| Compound | Symmetry | Method | Formation energy [eV per atom] |
|---|---|---|---|
| cubic HfRh2Cu | Fm-3m | DFT-r2SCAN | -0.64 |
| cubic MnSi2 | Fm-3m | MACE-MPA-0 (machine-learned potential) | -0.08 |